## Ta4V5 in I4/mmm, with the lattice vectors of Ta4Nb5
LDA results
density of states within about 0.2 eV of the Fermi energy: 1.901 states/eV per atom

## AlGeLaPt in Cmcm
r2SCAN results
density of states within about 0.2 eV of the Fermi energy: 0.581 states/eV per atom

## Au3Cd in I4/mmm
HSE06 results
density of states within about 0.2 eV of the Fermi energy: 0.246 states/eV per atom
Fermi-surface average of vF: 15.48 10⁵ m/s

## GeSe in F-43m, pressure: 2 GPa
SCAN results
density of states within about 0.2 eV of the Fermi energy: 0.232 states/eV per atom
Fermi-surface average of vF: 4.334 10⁵ m/s

## MoNb3Ru2 in P4/mmm, -1% biaxial strain parallel to (001)
HSE06 results
density of states within about 0.2 eV of the Fermi energy: 0.399 states/eV per atom

## Ge4ScTiZr4 in P4/m
PBEsol results
density of states within about 0.2 eV of the Fermi energy: 0.965 states/eV per atom
Hill-averaged shear modulus GH: 81.84 GPa
Young's modulus (Voigt–Reuss–Hill average): 202.7 GPa
elastic stiffness constant C11: 230.4 GPa
elastic stiffness constant C12: 73.86 GPa
elastic stiffness constant C13: 88.45 GPa

## Cu2Pt3 in R-3m
r²SCAN+SOC results
density of states within about 0.2 eV of the Fermi energy: 0.730 states/eV per atom

## FeGaMn6O2 in Fm-3m
PBEsol results
density of states within about 0.2 eV of the Fermi energy: 0.884 states/eV per atom
spin polarization around the Fermi energy: -11.08 %
Hill-averaged shear modulus GH: 35.61 GPa
Young's modulus (Voigt–Reuss–Hill average): 96.15 GPa
elastic stiffness constant C11: 178.8 GPa
elastic stiffness constant C12: 71.05 GPa

## AsCMo3 in Cmcm, +1% biaxial strain parallel to (001)
LDA results
density of states within about 0.2 eV of the Fermi energy: 0.767 states/eV per atom

## Co3Ni7 in Amm2, +2% uniaxial deformation along [100], cell otherwise fixed
r2SCAN results
density of states within about 0.2 eV of the Fermi energy: 0.933 states/eV per atom
spin polarization around the Fermi energy: -68.44 %
maximum local spin moment: 1.969 Bohr magnetons

## AuAg4Zn4 in I4/mmm
HSE06 results
density of states within about 0.2 eV of the Fermi energy: 0.252 states/eV per atom

## AgCu2SbSe4 in I-42m
r²SCAN+D4 results
density of states within about 0.2 eV of the Fermi energy: 0.088 states/eV per atom

## B20 AlPt in P2_13
LDA results
density of states within about 0.2 eV of the Fermi energy: 0.224 states/eV per atom

## ordered HfPdSi0.5Ge1.5 in Amm2
LDA results
density of states within about 0.2 eV of the Fermi energy: 0.288 states/eV per atom

## B2Ce3N3Ni2 in I4/mmm, +1% biaxial strain parallel to (001)
PBEsol results
density of states within about 0.2 eV of the Fermi energy: 1.140 states/eV per atom
E_strain: 2.845 meV/atom
mean in-plane stress σ∥ (positive = tensile): 3.295 GPa

## LaGa6Al in P4/mmm, +2% uniaxial strain along [110]
r2SCAN results
remark: doubtful
density of states within about 0.2 eV of the Fermi energy: 0.350 states/eV per atom
E_strain: -0.807 meV/atom

## GeNi2 in P4/nmm, +2% biaxial strain parallel to (001)
LDA results
density of states within about 0.2 eV of the Fermi energy: 0.301 states/eV per atom

## BaGe2PdSi in I4mm, +0.75% biaxial strain parallel to (001)
PBEsol results
density of states within about 0.2 eV of the Fermi energy: 0.381 states/eV per atom
E_strain: 0.946 meV/atom
mean in-plane stress σ∥ (positive = tensile): 1.060 GPa

## GaHfMnPd in F-43m
optB88-vdW results
density of states within about 0.2 eV of the Fermi energy: 0.315 states/eV per atom
Fermi-surface average of vF: 2.146 10⁵ m/s

## Bi2FeNb6 in P-62m, -3% biaxial strain parallel to (11-20)
r²SCAN+rVV10+SOC results
density of states within about 0.2 eV of the Fermi energy: 0.706 states/eV per atom

## Ti3Cr2 in I4/mmm
optB88-vdW results
density of states within about 0.2 eV of the Fermi energy: 1.613 states/eV per atom

## Ni5Si in P-62m, with the lattice vectors of Cu5Si
mBEEF results
density of states within about 0.2 eV of the Fermi energy: 1.424 states/eV per atom

## CdSeSnTe in Pmmm, pressure: 2 GPa
HLE17 results
density of states within about 0.2 eV of the Fermi energy: 0.138 states/eV per atom

## MnFe2PtPd2 in P2/m, on the lattice of MnFe2PtNi2
PBEsol results
density of states within about 0.2 eV of the Fermi energy: 0.905 states/eV per atom
spin polarization around the Fermi energy: 14.43 %
maximum local spin moment: 2.681 Bohr magnetons

## As4Ba3Bi in Immm
rVV10 results
remark: doubtful
density of states within about 0.2 eV of the Fermi energy: 0.414 states/eV per atom

## Rh3W in Pm-3m
HSEsol results
density of states within about 0.2 eV of the Fermi energy: 0.496 states/eV per atom
Fermi-surface average of vF: 5.163 10⁵ m/s
Hill-averaged shear modulus GH: 184.8 GPa
Young's modulus (Voigt–Reuss–Hill average): 471.2 GPa
energy difference ΔE with respect to the P63/mmc phase: 51.40 meV/atom
νH: 0.275

## B2Nb3 in P4/mbm
OFR2 results
density of states within about 0.2 eV of the Fermi energy: 0.284 states/eV per atom

## Co2LuNi in P4/mmm
LDA results
density of states within about 0.2 eV of the Fermi energy: 1.251 states/eV per atom
Fermi-surface average of vF: 2.181 10⁵ m/s
spin polarization around the Fermi energy: -77.08 %
maximum local spin moment: 1.194 Bohr magnetons

## Hf3VN in Pm-3m
WC results
density of states within about 0.2 eV of the Fermi energy: 0.774 states/eV per atom

## U3Si2C2 in I4/mmm
HLE17 results
density of states within about 0.2 eV of the Fermi energy: 1.349 states/eV per atom
spin polarization around the Fermi energy: 79.71 %
maximum local spin moment: 2.794 Bohr magnetons

## IrCoRhAl4 in Amm2, -2% biaxial strain in the (001) plane
PBEsol results
density of states within about 0.2 eV of the Fermi energy: 0.399 states/eV per atom
E_strain: 13.38 meV/atom
mean in-plane stress σ∥ (positive = tensile): -7.968 GPa

## ordered Cd0.4Hg0.6S0.4Te0.6 in Imm2, pressure: 6 GPa
PBEsol results
density of states within about 0.2 eV of the Fermi energy: 0.352 states/eV per atom